Calculated properties

| compound | symmetry | system | functional | result |
|---|---|---|---|---|
| Hf2Pb | I4/mcm | - | WC | density of states within about 0.4 eV of the Fermi energy 0.483 states/eV per atom |
| Hg3Zn3S2Te4 | P3m1 | - | Stillinger-Weber (force field) | volume per atom 27.7 A^3/atom |
| CdI4Li2 | P-42m, no. 111 | +1.2% equibiaxial strain in (001) | DFT-r2SCAN | strain energy Es 0.328 meV/atom; direction-averaged in-plane stress σip (positive for tension) 0.113 GPa |
| Fe5Ga | C2/m, no. 12 | uniaxial strain ∥ [010]: +2.4%, transverse dimensions constant | DFT (LDA) | net magnetization 1.90 μ_B/atom |
| SnTe4Zn3 | I-42m, no. 121 | - | PET-OMat-S (machine-learned potential) | formation energy from the elements -0.33 eV/atom |
| CdMn2O6Sn | R3, no. 146 | - | MACE-MPA-0 (machine-learned potential) | lowest zone-center optical phonon frequency (negative if imaginary) 111.0 1/cm |
| HIOSr | P6_3mc, no. 186 | - | MACE-MPA-0 (machine-learned potential) | lowest zone-center optical phonon frequency (negative if imaginary) 25.32 1/cm |
| Al2Bi3In3P2 | R3m, no. 160 | - | HISS | density of states within about 0.2 eV of the Fermi energy 0.032 states/eV per atom |
| ordered RbSbS0.5Se1.5 | P1, no. 1 | - | DFT-PBEsol | harmonic mean of the directional hole effective masses 2.246 mₑ; modulus of rigidity (Hill average) 6.37 GPa; isotropic Young's modulus in the Voigt–Reuss–Hill (VRH) scheme 16.59 GPa; polycrystalline Poisson's ratio ν (Hill average) 0.301; polycrystalline longitudinal sound velocity 2.341 km s⁻¹; aggregate shear-wave velocity VS 1.248 km s⁻¹ |
| CNZr2 | Pmmn, no. 59 | - | DFT-r2SCAN | volume per atom 12.6 A^3/atom |
| ordered HgS0.25Te0.75 | C2/m, no. 12 | - | DFT-PBEsol | ρ_calc 9.940 g/cm^3; nearest-neighbor distance averaged over all atoms 2.850 angstrom; lattice parameter along the a axis 13.84 angstrom; b lattice parameter 4.140 angstrom; c-axis length 7.209 angstrom; β (conventional cell) 99.96 deg |
| Cs2Al2P2S | C2/m | - | PET-OMAD-S (machine-learned potential) | volume per atom 27.1 A^3/atom |